Calculated properties

Al,Sc-codoped t-Hf0.5Zr0.5O2 (P42/nmc) with 6.25% Al and 6.25% Sc on the cation sublattice and 3.12% of O sites vacant for charge compensation, zero pressure, one Hf14Zr14Al2Sc2O62 SQS by DFT-LDA (remark: the same calculation in r2SCAN+rVV10 missed its lab check; the tetragonal cell is distorted, and is tetragonal only on average; the cell is held, and may deform if free; linear only in small fields) -> εr^S (static, mean) 35.2, lowest principal clamped static permittivity ε^S 24.0, middle eigenvalue of the static dielectric tensor at fixed strain 32.9, largest principal static relative permittivity ε^S 48.8